Compound; Symmetry; System; Theory; Remark; Result
hexagonal CaPt2; #194; structure optimized with r2SCAN; r²SCAN with spin–orbit coupling; -; "(ρ₀λ)_a, constant mean free path 22.8 ×10⁻¹⁶ Ω m²; ρ₀λ product along c (constant mean free path approximation) 31.0 ×10⁻¹⁶ Ω m²; ρλ (constant λ, from direction-averaged σ) 25.0 ×10⁻¹⁶ Ω m²"
amorphous phase of InGaZnO4 (270 K/ps quench); -; "Zn atom (bonded to 4 O; 3.15 Å from the defect) (the lower in shift of 2 such) at interstitial H (charge +1; as a hydroxyl; nearest metals Ga at 2.4 Å, Zn at 2.4 Å, Zn at 2.6 Å, Zn at 2.9 Å and Zn at 3.2 Å)"; DFT (r2SCAN); "not checked against measurements; a learned potential made the glass; without the cell's charged background, about 0.2 eV higher per unit of positive charge; with the core hole its sign may differ"; "Zn 1s binding energy shift without final-state effects, relative to the Zn average in the defect-free film -0.17 eV; initial-state contribution to the Zn 1s binding energy shift, referenced to the same atom with no defect present 0.12 eV"
orthorhombic NbNiGe; #62; crystal structure from r2SCAN, cell edges b, a, c in order of increasing length; LAK + Boltzmann transport with a constant mean free path; not checked against measurements; "three-axis-averaged transverse orbital Δρ/ρ(0) at Bℓ = 100 T nm (ℓ the mean free path) 2.1 %; three-axis-averaged transverse orbital Δρ/ρ(0) at Bℓ = 1000 T nm (ℓ the mean free path) 43 %; orbital Δρ∥/ρ0 averaged over three axes at Bℓ = 100 T·nm 1.3 %; orbital Δρ∥/ρ0 averaged over three axes at Bℓ = 1000 T·nm 22 %"
aqueous conversion of [Fe(NH3)6]³⁺ (octahedral, doublet) to [Fe(NH3)6]³⁺ (octahedral, sextet); -; -; LC-ωPBE-D3(BJ)/SMD//B3LYP-D4 with no outer waters; not checked against measurements; ΔG° at 25 °C 20.2 kJ mol⁻¹
2H-tungsten diselenide; -; chlorine dopant on a selenium site complexed with the hydrogen interstitial (Cl(Se)–H(i)), 2H polytype, at the measured lattice, charge 0, atom: W with 1 H at 1.62 Å and 5 Se at 2.49 to 2.52 Å, 1.6 Å from the defect; PBEsol ΔSCF on r²SCAN geometries; such values missed their lab check, which had only other elements; change in tungsten 4f binding energy from its perfect-crystal value -0.56 eV
an extra W atom in amorphous Ru50Ta50; -; relaxed from the largest voids, mean over sites; DFT (r2SCAN); "this method missed its lab check; a learned potential made the glass; some hops end in hardly any well; single hops understate the barrier to diffusion"; lowest single-hop migration barrier 1.59 eV
gas-phase DEA reaction SnCl(NH2) + e⁻ → Sn(NH2) + Cl⁻; -; -; CCSD(T)//ωB97X-D3(BJ); not checked against measurements; thermochemical onset at 0 K 0.55 eV
pristine (100) surface of TiN; -; "reaction Mo(NtBu)2(NMe2)2 → Mo(NtBu)2(NMe2)* + NMe2* (Mo(NtBu)2(NMe2)2 = bis(tert-butylimido)bis(dimethylamido)molybdenum) at a full inhibitor layer of trimethoxy(propyl)silane (bound by Si(nPr)(OMe)3 → SiC5H13O2* + CH3O*; 1.7 per nm²), less one molecule per cell,, simulation cell cross-section 1.78 nm²"; rev-vdW-DF2//r²SCAN+rVV10; not checked against measurements; reaction energy from the separated reactants to the adsorbed products -0.99 eV
gas-phase DEA reaction NbF5(NH3) + e⁻ → NbF4(NH3) + F⁻; -; -; PBE0-D3(BJ)//ωB97X-D3(BJ); not checked against measurements; thermochemical onset at 0 K 2.10 eV
gas-phase abstraction Al(CH3CH(CH3)O)(CH3)2 + OH → Al(CH3CH(CH2)O)(CH3)2 + H2O; -; -; transition-state theory with Eckart tunneling on PW6B95-D3(BJ)//ωB97X-D3(BJ); "in ωB97M-V at 300 °C it's limited by collisions, so only an upper bound; overstated, as the saddle lies below the reactants; the pair may be trapped as a complex"; "log10(k∞/cm³ molecule⁻¹ s⁻¹) at 100 °C -9.2; log10(k∞/cm³ molecule⁻¹ s⁻¹) at 200 °C -9.2; log10(k∞/cm³ molecule⁻¹ s⁻¹) at 300 °C -9.1; log10(k∞/cm³ molecule⁻¹ s⁻¹) at 400 °C -9.1"
hydroxylated m-ZrO2(-111) surface (4.5 bridging OH/nm²); -; reaction O-H* + HfI4 → O-HfI3* + HI, simulation cell cross-section 1.33 nm²; ωB97M-V//r²SCAN+rVV10; "r2SCAN+rVV10 missed its lab check on barriers; a lower path may exist; includes a rearrangement of the surface; other bonds change too"; Ea from the adsorbed state 1.28 eV
gaseous RuCpMe(CO)⁺; -; doublet, cation of: carbonyl(cyclopentadienyl)(methyl)ruthenium; ωB97X-D3(BJ); -; "integrated Hirshfeld spin density on the methyl group 0.08; Hirshfeld spin on the bound CO 0.04"
dangling bond of N3≡Ga• type near the Al0.25Ga0.75N(0001)/Al2O3 interface; -; 0.9 Å into the Al0.25Ga0.75N from interface 1, the Ga face, (0001), of Al0.25Ga0.75N against Al2O3, total charge 0, reaction: Ga-H + H2O → Ga-OH + H2; RPBE + transition-state theory with a kT/h prefactor; "one path at one site in one model; the products have a lower arrangement; not checked against measurements"; "log10(k_rev/s⁻¹) with zero-point energy correction at 125 °C 4.1; log10(k_rev/s⁻¹) with zero-point energy correction at 400 °C 7.9"
monoclinic Al7BN8; #8; indium dopant on a boron site (In(B)), chemically ordered alloy; DD-RSH-CAM; "the carriers may be the host's own; a charge may not be stable"; lowest stable charge state -2 e
gas-phase DEA channel Ru(CO)3(thf) + e⁻ → Ru(CO)3⁻ + THF; -; thf: tetrahydrofuran; r²SCAN-D4//ωB97X-D3(BJ); not checked against measurements; thermochemical onset at 0 K -0.67 eV
gas-phase reaction AlMe2(NEtMe) → AlMe2 + NEtMe; -; -; r²SCAN-D4//PBE0-D3(BJ); not checked against measurements; BDE_298 365.4 kJ mol⁻¹
monoclinic hafnium oxide; -; yttrium dopant on a hafnium site complexed with the oxygen vacancy (Y(Hf)–V(O)), charge 0, spin 1/2, on the O site with 3 Hf at a mean 2.08 Å, about C1 symmetry, nucleus: O with 3 Hf at 2.10 to 2.26 Å and 1 Y at 2.29 Å, 4.5 Å from the atom with the most spin; PBEsol on HSE06 geometries; -; "¹⁷O A_iso -6.42 MHz; ¹⁷O axial hyperfine parameter b with A∥ = a + 2b -2.94 MHz; ¹⁷O quadrupolar coupling constant CQ 1.58 MHz; Voronoi spin population of the atom 0.045 electrons"
amorphous In-Ga-Zn oxide (In:Ga:Zn = 5:1:6); -; "O vacancy (charge +1; the missing O was bonded to 1 In, 1 Ga and 2 Zn; nearest metals Zn at 1.8 Å, Zn at 1.8 Å, In at 2.6 Å, Ga at 2.9 Å and Zn at 3.5 Å)"; DFT (r2SCAN); "not checked against measurements; a learned potential made the glass; it may ionize in a larger cell; this form is never the stable one in HSE06"; "rms EPR linewidth ΔB_rms (whole pattern, In, Ga and H hyperfine structure) 17.7 mT; standard deviation of the full EPR spectrum due to In, Ga and H hyperfine splittings excluding the largest-contributing nucleus 15.2 mT; participation ratio (PR) of the spin density as a fraction of a roughly 160-atom cell 0.076"
Ru(CH3C(O)CHC(CH2)O) adsorbed on Ru(0001); -; -; rev-vdW-DF2; -; "adsorbate net charge from Bader charge analysis -0.60 e; work function shift on adsorption at 1 adsorbate per 1.02 nm² -0.76 eV; upper end of the adsorbate's harmonic vibrational spectrum 3066 1/cm"
a 4-layer stack of WS2 in AbA CaC AbA BaB stacking; -; sites lettered from the bottom, anions in capitals; r²SCAN+rVV10; not checked against measurements; "layer 1 character of the conduction-band minimum (bottom layer = 1) 13 %; layer 2 character of the conduction-band minimum (bottom layer = 1) 40 %; layer 3 character of the conduction-band minimum (bottom layer = 1) 33 %; layer 4 character of the conduction-band minimum (bottom layer = 1) 14 %"
F on O's site in amorphous In-Ga-Zn oxide (In:Ga:Zn = 1:4:1); -; mean over sites; HSE06 (relaxed in HSE06); "a learned potential made the glass; not checked against measurements"; "energy change on filling the oxygen vacancy from ½F2 (charge 0 before and +1 after, Fermi level at the conduction band edge, negative if favourable) -4.15 eV; energy change on filling the oxygen vacancy from ½F2 (charge +2 before and +1 after, Fermi level at the conduction band edge, negative if favourable) -4.84 eV"
gas-phase reaction HfCl3(NHtBu) → HfCl3(NH2) + Me2C=CH2; -; -; CCSD(T)//PBE0-D3(BJ); not checked against measurements; reaction enthalpy at 298 K 77.7 kJ mol⁻¹
Ga-Zn-O in the amorphous phase (Ga:Zn at. ratio 1:5); -; "Zn atom (neighbours O at 1.90, 1.97 and 1.99 Å; nearest metal Zn at 2.90 Å; 1.99 Å from the defect) with the most spin in its sphere at an O vacancy (charge +1; the missing O was bonded to 4 Zn; nearest metals Zn at 2.0 Å, Zn at 2.0 Å, Zn at 2.1 Å, Zn at 2.2 Å and Zn at 2.8 Å)"; LAK on r²SCAN geometries; "not checked against measurements; a learned potential made the glass; it may ionize in a larger cell; the isotropic part lacks core polarization; this form is never the stable one in HSE06"; "isotropic part of the ⁶⁷Zn hyperfine interaction 137 MHz; smallest-magnitude principal value of the ⁶⁷Zn hyperfine tensor 131 MHz; ⁶⁷Zn hyperfine tensor eigenvalue of second-largest magnitude 132 MHz; ⁶⁷Zn hyperfine principal value (largest in magnitude) 149 MHz"
gas-phase reaction [Mo(NEtMe)4]2 → 2 Mo(NEtMe)4; -; -; ωB97M-V//PBE0-D3(BJ); "not checked against measurements; the dimer is a loose pair"; "dissociation enthalpy at 298 K 30.4 kJ mol⁻¹; ΔG (298 K, 1 bar) -24 kJ mol⁻¹; ΔG (500 K, 1 bar) -65 kJ mol⁻¹; ΔG (700 K, 1 bar) -105 kJ mol⁻¹"
Cl2 adsorbed on bare C54-TiSi2(001); -; coverage 0.64 per nm², reacted: split into 2 × Cl (on Ti), 1 Cl-Cl bond opened; r²SCAN+rVV10; "the thin slab distorts; the surface is metastable, as it has a lower form"; nonlocal dispersion component of E_ads -0.21 eV
polar Pca2₁ phase of Hf0.5Zr0.5O2 with 12.5 cat.% C; -; at zero stress, single quasirandom Hf14Zr14C4O64 supercell without domain walls, tensor axes: 1 long axis, 3 along P (P = 0 in fluorite); DFT (r2SCAN); "not checked against measurements; functionals disagree widely"; effective d33,f of a film clamped by its substrate, along c -1.12 pm/V
amorphous SiO2 with 4.1 OH/nm²; -; "band of the wag of CH2 bonded to C and N (mixed with the umbrella of CH3 bonded to C; 3 modes per cell) at the reacting site after the step O-H* + Hf(NEtMe)4 → O-Hf(NEtMe)3* + HNEtMe, supercell cross-section 1.5 nm²"; r²SCAN+rVV10; "such values missed their lab check in r2SCAN+rVV10; one small patch, and a learned potential made the glass; the product may have lower forms"; intensity-weighted band centre (harmonic) 1366 1/cm
(111)-oriented Si with 100% of its top-layer atoms carrying one CH3 apiece; -; etch step (*Si)3Si(CH3) + H2O(g) + H2O(g) → (*Si)3Si(OH) + CH4(g) + H2O(g) (H2O replacing CH3, with a second H2O as the proton's relay), supercell cross-section 1.15 nm²; r²SCAN+rVV10; -; TS imaginary frequency (lower bound) 1212 1/cm
Ga-Zn-O in the amorphous phase (Ga:Zn at. ratio 2:1); -; "Ga atom (neighbours O at 1.87, 1.90, 1.94 and 2.08 Å; H at 1.69 Å; nearest metal Ga at 2.85 Å; 1.69 Å from the defect) at interstitial H (charge -1; as H on metal; nearest metals Ga at 1.7 Å, Ga at 1.8 Å, Ga at 3.2 Å, Ga at 3.3 Å and Ga at 3.6 Å)"; r²SCAN ΔSCF; "not checked against measurements; a learned potential made the glass; usually not the lowest form at this charge; includes a lasting rearrangement of the glass; without the cell's charged background, about 0.2 eV higher per unit of positive charge"; ΔEB(Ga 2p) with respect to the pristine-film Ga average -0.24 eV
4H-SiC; P63mc; B on Si's site next to C on Si's site, 4H polytype, charge +1, C1 symmetry, atom: the defect's C, with 4 C as neighbours; DFT (r2SCAN); "the structure may be metastable in r2SCAN; the structure changed as it relaxed; further local modes may be missing"; "on-site IFC along the stiffest principal axis (rest of the lattice fixed) 31.7 eV/Å²; middle eigenvalue of the on-site force-constant matrix with all other atoms held fixed 22.8 eV/Å²; lowest eigenvalue of the single-atom Hessian (all other atoms frozen) 9.59 eV/Å²"
In-Ga-O in the amorphous phase (In:Ga at. ratio 1:2); -; O atom (bonded to 2 In and 1 Ga at 1.85 to 2.22 Å), quenched sample no. 2, free of defects; HSE06 on r²SCAN geometries; "such values missed their lab check; a learned potential made the glass"; ¹⁷O quadrupole coupling C_Q (eQV_zz/h) 6.19 MHz
interstitial O in amorphous In-Ga-Zn oxide (In:Ga:Zn = 10:1:1); -; at a site where it rests at charge 0 as a peroxide ion, with O bonded to In at 2.13 Å, In at 2.20 Å, and O bonded to In at 2.14 Å, In at 2.29 Å, In at 2.47 Å; HISS; "a learned potential made the glass; not checked against measurements, and a related check on crystals missed; a single hole may be bound too weakly; one site in one model"; "charge-state transition level (0/-1) under the CBM 0.95 eV; charge-state transition level (-1/-2) under the CBM 1.36 eV; charge-state transition level (0/-1) referenced to the VBM 2.05 eV; charge-state transition level (-1/-2) referenced to the VBM 1.64 eV"